formula  case  method  bond length from W to F [Å]  bond length from W to oxo [Å]  bond length from W to hydroxide [Å]
[WOF2(OH)2]- (solvent: water)  distorted trigonal bipyramidal, doublet  B3LYP-D4/C-PCM with no outer waters  1.972  1.727  1.965